First-principles data

Mo2 Pt3 Rh4 in C2/m, #12
functional: DFT-r2SCAN
Mo-site V_zz: 2.70 ×10²¹ V/m²
η_Q(Mo): 0.20
Mo quadrupolar coupling magnitude: 1.43 MHz
maximum molybdenum nuclear quadrupole resonance (NQR) frequency: 0.427 MHz

Ir1 Ni1 Rh2 in Pmmm, #47
functional: DFT-r2SCAN
Ni-site V_zz: -4.14 ×10²¹ V/m²
η_Q(Ni): 0.69
Ni quadrupolar coupling magnitude: 16.2 MHz
maximum nickel nuclear quadrupole resonance (NQR) frequency: 8.73 MHz
Rh-site V_zz: -1.71 ×10²¹ V/m²
η_Q(Rh): 0.60

BaPt2Ge in Pnma
functional: DFT-r2SCAN
Ba-site V_zz: -6.62 ×10²¹ V/m²
η_Q(Ba): 0.02
Ba quadrupolar coupling magnitude: 37.8 MHz
maximum barium nuclear quadrupole resonance (NQR) frequency: 18.9 MHz
Ge-site V_zz: -6.14 ×10²¹ V/m²
η_Q(Ge): 0.23

Nb2NiRh3 in Cmmm
functional: DFT-r2SCAN
Nb-site V_zz: -1.07 ×10²¹ V/m²
η_Q(Nb): 0.44
Nb quadrupolar coupling magnitude: 8.28 MHz
maximum niobium nuclear quadrupole resonance (NQR) frequency: 1.36 MHz
Ni-site V_zz: -2.14 ×10²¹ V/m²
η_Q(Ni): 0.43

Cd3 Na3 O8 Ru1 in R-3m, #166
functional: DFT-r2SCAN
Na-site V_zz: -0.83 ×10²¹ V/m²
η_Q(Na): 0.19
Na quadrupolar coupling magnitude: 2.09 MHz
maximum sodium nuclear quadrupole resonance (NQR) frequency: 1.05 MHz
Cd-site V_zz: 10.3 ×10²¹ V/m²
η_Q(Cd): 0.86

Rh2 Sn3 Sr2 in C2/m, #12
functional: DFT-r2SCAN
Sr-site V_zz: -7.86 ×10²¹ V/m²
η_Q(Sr): 0.36
Sr quadrupolar coupling magnitude: 58.0 MHz
maximum strontium nuclear quadrupole resonance (NQR) frequency: 9.56 MHz
Rh-site V_zz: 3.37 ×10²¹ V/m²
η_Q(Rh): 0.56

Ga2 Mg7 in P-31m, #162
functional: DFT-r2SCAN
Ga-site V_zz: -5.28 ×10²¹ V/m²
η_Q(Ga): 0.00
Ga quadrupolar coupling magnitude: 21.9 MHz
maximum gallium nuclear quadrupole resonance (NQR) frequency: 10.9 MHz

Zr6CO in R32
functional: DFT-r2SCAN
C-site V_zz: -0.18 ×10²¹ V/m²
η_Q(C): 0.00
O-site V_zz: -0.20 ×10²¹ V/m²
η_Q(O): 0.00
O quadrupolar coupling magnitude: 0.125 MHz
maximum oxygen nuclear quadrupole resonance (NQR) frequency: 0.037 MHz

YRuSi in Pnma
functional: DFT-r2SCAN
Y-site V_zz: 3.63 ×10²¹ V/m²
η_Q(Y): 0.65
Ru-site V_zz: 6.23 ×10²¹ V/m²
η_Q(Ru): 0.21
Ru quadrupolar coupling magnitude: 69.3 MHz
maximum ruthenium nuclear quadrupole resonance (NQR) frequency: 20.6 MHz

Co1 La2 Ra1 S5 in I4/mcm, #140
functional: DFT-r2SCAN
Ra-site V_zz: -8.79 ×10²¹ V/m²
η_Q(Ra): 0.00
La-site V_zz: -4.27 ×10²¹ V/m²
η_Q(La): 0.62
La quadrupolar coupling magnitude: 21.3 MHz
maximum lanthanum nuclear quadrupole resonance (NQR) frequency: 4.37 MHz

ordered Cs0.5Rb0.25K0.25Br in P2/m, #10
functional: r2SCAN+rVV10
Rb-site V_zz: 1.39 ×10²¹ V/m²
η_Q(Rb): 0.39
Rb quadrupolar coupling magnitude: 4.50 MHz
maximum rubidium nuclear quadrupole resonance (NQR) frequency: 2.31 MHz
K-site V_zz: 0.41 ×10²¹ V/m²
η_Q(K): 0.32

CaNiPtGe2 in I-4m2
functional: DFT-r2SCAN
Ca-site V_zz: -0.87 ×10²¹ V/m²
η_Q(Ca): 0.00
Ca quadrupolar coupling magnitude: 0.855 MHz
maximum calcium nuclear quadrupole resonance (NQR) frequency: 0.183 MHz
Ni-site V_zz: 0.90 ×10²¹ V/m²
η_Q(Ni): 0.00

RbNi(CO3)2 in C2/c
functional: r2SCAN+U
Rb-site V_zz: 5.68 ×10²¹ V/m²
η_Q(Rb): 0.12
Rb quadrupolar coupling magnitude: 18.3 MHz
maximum rubidium nuclear quadrupole resonance (NQR) frequency: 9.19 MHz
Ni-site V_zz: -4.20 ×10²¹ V/m²
η_Q(Ni): 0.04

BaAg2SnSe2S2 in C2
functional: r2SCAN+rVV10
Ba-site V_zz: -2.30 ×10²¹ V/m²
η_Q(Ba): 0.64
Ba quadrupolar coupling magnitude: 13.1 MHz
maximum barium nuclear quadrupole resonance (NQR) frequency: 6.99 MHz
Sn-site V_zz: -2.00 ×10²¹ V/m²
η_Q(Sn): 0.36

Rb2ZrO3 in Cmcm
functional: DFT-r2SCAN
Rb-site V_zz: -3.29 ×10²¹ V/m²
η_Q(Rb): 0.74
Rb quadrupolar coupling magnitude: 10.6 MHz
maximum rubidium nuclear quadrupole resonance (NQR) frequency: 5.78 MHz
Zr-site V_zz: 6.05 ×10²¹ V/m²
η_Q(Zr): 0.87

Ca3 Fe2 N4 in Imm2, #44
functional: DFT-r2SCAN
Fe-site V_zz: -9.37 ×10²¹ V/m²
η_Q(Fe): 0.62

Cd2 Cs2 Po2 S1 in C2/m, #12
functional: r2SCAN+rVV10
Cs-site V_zz: 5.83 ×10²¹ V/m²
η_Q(Cs): 0.09
Cs quadrupolar coupling magnitude: 0.483 MHz
maximum cesium nuclear quadrupole resonance (NQR) frequency: 0.103 MHz
Cd-site V_zz: -4.87 ×10²¹ V/m²
η_Q(Cd): 0.50

La2Ni4InGa in P-3m1
functional: DFT-r2SCAN
La-site V_zz: -6.29 ×10²¹ V/m²
η_Q(La): 0.00
La quadrupolar coupling magnitude: 31.3 MHz
maximum lanthanum nuclear quadrupole resonance (NQR) frequency: 6.71 MHz
In-site V_zz: 20.0 ×10²¹ V/m²
η_Q(In): 0.00

P1 Pt1 Sc2 in Amm2, #38
functional: DFT-r2SCAN
P-site V_zz: -2.99 ×10²¹ V/m²
η_Q(P): 0.00

TlZrS2F in P21/m
functional: DFT-r2SCAN
Tl-site V_zz: 2.62 ×10²¹ V/m²
η_Q(Tl): 0.30
Zr-site V_zz: -5.24 ×10²¹ V/m²
η_Q(Zr): 0.11
Zr quadrupolar coupling magnitude: 22.3 MHz
maximum zirconium nuclear quadrupole resonance (NQR) frequency: 6.68 MHz

As1 Bi1 Hf1 Zr1 in P63mc, #186
functional: DFT-r2SCAN
As-site V_zz: 0.84 ×10²¹ V/m²
η_Q(As): 0.00
As quadrupolar coupling magnitude: 6.30 MHz
maximum arsenic nuclear quadrupole resonance (NQR) frequency: 3.15 MHz

O8 P2 Pb1 Ru1 in C2/m, #12
functional: DFT-r2SCAN
P-site V_zz: -2.84 ×10²¹ V/m²
η_Q(P): 0.15

NH4La(C2O4)(SO4)·H2O in P21/c
functional: r2SCAN+rVV10
N-site V_zz: -0.86 ×10²¹ V/m²
η_Q(N): 0.55
N quadrupolar coupling magnitude: 0.425 MHz
maximum nitrogen nuclear quadrupole resonance (NQR) frequency: 0.377 MHz
La-site V_zz: -6.55 ×10²¹ V/m²
η_Q(La): 0.21

MnFeCo2 in P4/mmm
functional: DFT-r2SCAN
Mn-site V_zz: 0.26 ×10²¹ V/m²
η_Q(Mn): 0.00
Mn quadrupolar coupling magnitude: 2.04 MHz
maximum manganese nuclear quadrupole resonance (NQR) frequency: 0.611 MHz
Fe-site V_zz: -0.38 ×10²¹ V/m²
η_Q(Fe): 0.00